Computed values

Task: estimate the r2SCAN result for CaPd4In6 in I-42m.
Answer: real part of the relative permittivity at 633 nm 0.98 and ε″(633 nm) 20